crystal, symmetry, case, functional, remark, result
LaRhNiSnAs, "P4/nmm, no. 129", -, r2SCAN meta-GGA, -, DOS within ~0.2 eV of EF 0.569 states/eV per atom
Li2CuSn2, "I41/amd, no. 141", "(101) slab, film 8.6 angstroms in thickness", rev-vdW-DF2, -, DOS within ~0.2 eV of EF 0.348 states/eV per atom
V5Cr, "P63/mmc, no. 194", "(10-10) slab, film 4.3 angstroms in thickness", r2SCAN+rVV10, -, DOS within ~0.2 eV of EF 1.494 states/eV per atom
NiCo2Se4, "C2/m, no. 12", "(010) slab, film 7.1 angstroms in thickness", optPBE-vdW, -, DOS within ~0.2 eV of EF 0.744 states/eV per atom
FeIr2Pd, "R3m, no. 160", "(11-20) slab, film 4.0 angstroms in thickness", HISS, -, DOS within ~0.2 eV of EF 0.312 states/eV per atom; spin polarization near the Fermi level 33.91 %; maximum atom-resolved spin moment 3.580 μB
HfPo, "P63/mmc, no. 194", -, r2SCAN+SOC, -, DOS within ~0.2 eV of EF 0.300 states/eV per atom
TaRhNiZn, "I-4m2, no. 119", -, r2SCAN-L, -, DOS within ~0.2 eV of EF 0.587 states/eV per atom; ⟨vF⟩ 1.614 10⁵ m/s
Ir3Rh, -, "(111)-cut slab, roughly 9 angstroms thick", HISS, doubtful, DOS within ~0.2 eV of EF 0.715 states/eV per atom
ThCuAsO, "P4/nmm, no. 129", "(100) slab, film 5.9 angstroms in thickness", DFT (PBEsol), -, DOS within ~0.2 eV of EF 0.352 states/eV per atom
Zn3Al, "P4/mmm, no. 123", "(110) slab, film 9.8 angstroms in thickness", r2SCAN+D3(BJ), -, DOS within ~0.2 eV of EF 0.397 states/eV per atom
Ca2Rh, "I4/mcm, no. 140", "(101) slab, film 6.9 angstroms in thickness", r2SCAN meta-GGA, -, DOS within ~0.2 eV of EF 0.833 states/eV per atom
Ta4Rh5, -, "(100) film, about 8 Å thick ({110} on the underlying cubic axes)", MS-PBEl, -, DOS within ~0.2 eV of EF 0.836 states/eV per atom